We ran DFT-r2SCAN on YPdGa (Pnma) and found that its percent change of axes for 1 percent of volume (a) is 0.47, its percent change of axes for 1 percent of volume (b) is 0.26 and its percent change of axes for 1 percent of volume (c) is 0.27.
When Lu2O3 (R-3c) is calculated with DFT-r2SCAN, the percent change of axes for 1 percent of volume (a) is 0.25 and the percent change of axes for 1 percent of volume (c) is 0.51.
When ordered Hf0.75Ti0.25O2 (I-42m) is calculated with DFT-r2SCAN, the percent change of axes for 1 percent of volume (a) is 0.26 and the percent change of axes for 1 percent of volume (c) is 0.48.
We ran r2SCAN+rVV10 on Ba5Bi3F (I4/mcm) and found that its percent change of axes for 1 percent of volume (a) is 0.31 and its percent change of axes for 1 percent of volume (c) is 0.38.
When Hf6CoGa2 (P-62m) is calculated with DFT-r2SCAN, the percent change of axes for 1 percent of volume (a) is 0.31 and the percent change of axes for 1 percent of volume (c) is 0.37.
We ran DFT-r2SCAN on Y4Rh9Si5 (R-3m) and found that its percent change of axes for 1 percent of volume (a) is 0.37 and its percent change of axes for 1 percent of volume (c) is 0.26.
We ran DFT-r2SCAN on HfTiO4 (I41/a) and found that its percent change of axes for 1 percent of volume (a) is 0.27 and its percent change of axes for 1 percent of volume (c) is 0.46.
We ran DFT-r2SCAN on Fe3Ge2 (R-3m) and found that its percent change of axes for 1 percent of volume (a) is 0.32 and its percent change of axes for 1 percent of volume (c) is 0.36.
When V5Ge3 (P63/mcm) is calculated with DFT-r2SCAN, the percent change of axes for 1 percent of volume (a) is 0.30 and the percent change of axes for 1 percent of volume (c) is 0.40.
We ran r2SCAN+rVV10 on In4Se3S2 (C2/m) and found that its percent change of axes for 1 percent of volume (a) is 0.43, its percent change of axes for 1 percent of volume (b) is 0.19 and its percent change of axes for 1 percent of volume (c) is 0.43.
When wurtzite ZnO is calculated with DFT-r2SCAN, the percent change of axes for 1 percent of volume (a) is 0.33 and the percent change of axes for 1 percent of volume (c) is 0.34.
When YNiSi3 (Cmmm) is calculated with DFT-r2SCAN (remark: In frozen waves, with the same functional and other k-points, the mode nearest to the one at 66 cm⁻¹ lies at 78, so that frequency is doubtful), the percent change of axes for 1 percent of volume (a) is 0.35, the percent change of axes for 1 percent of volume (b) is 0.23 and the percent change of axes for 1 percent of volume (c) is 0.42.
We ran DFT-r2SCAN on Sr3HoRhO6 (R-3c) and found that its percent change of axes for 1 percent of volume (a) is 0.38 and its percent change of axes for 1 percent of volume (c) is 0.24.
When Na3RuH7 (P42/mnm) is calculated with DFT-r2SCAN, the percent change of axes for 1 percent of volume (a) is 0.34 and the percent change of axes for 1 percent of volume (c) is 0.33.
When BN (Fmm2) is calculated with r2SCAN+rVV10, the percent change of axes for 1 percent of volume (a) is 0.03, the percent change of axes for 1 percent of volume (b) is 0.94 and the percent change of axes for 1 percent of volume (c) is 0.04.
When Ba3ZnNb2O9 (P-3m1) is calculated with DFT-r2SCAN, the percent change of axes for 1 percent of volume (a) is 0.34 and the percent change of axes for 1 percent of volume (c) is 0.33.
When Ca5Ag3 (I4/mcm) is calculated with DFT-r2SCAN, the percent change of axes for 1 percent of volume (a) is 0.29 and the percent change of axes for 1 percent of volume (c) is 0.43.
When La2MgNiO6 (R-3) is calculated with r2SCAN+U, the percent change of axes for 1 percent of volume (a) is 0.35 and the percent change of axes for 1 percent of volume (c) is 0.29.
When Ba3PtAl10O20 (C2/m) is calculated with DFT-r2SCAN, the percent change of axes for 1 percent of volume (a) is 0.42, the percent change of axes for 1 percent of volume (b) is 0.31 and the percent change of axes for 1 percent of volume (c) is 0.29.
We ran DFT-r2SCAN on CoPd7 (I4/mmm) and found that its percent change of axes for 1 percent of volume (a) is 0.34 and its percent change of axes for 1 percent of volume (c) is 0.33.
We ran r2SCAN+U on LiSrFeF6 (P21/c) and found that its percent change of axes for 1 percent of volume (a) is 0.22, its percent change of axes for 1 percent of volume (b) is 0.34 and its percent change of axes for 1 percent of volume (c) is 0.44.
When Eu2IrGa3 (P63/mmc) is calculated with DFT-r2SCAN, the percent change of axes for 1 percent of volume (a) is 0.42 and the percent change of axes for 1 percent of volume (c) is 0.16.
We ran DFT-r2SCAN on K3LaTe2O9 (P63/mmc) and found that its percent change of axes for 1 percent of volume (a) is 0.42 and its percent change of axes for 1 percent of volume (c) is 0.17.
We ran DFT-r2SCAN on TiCo6Ge6 (P6/mmm) and found that its percent change of axes for 1 percent of volume (a) is 0.38 and its percent change of axes for 1 percent of volume (c) is 0.23.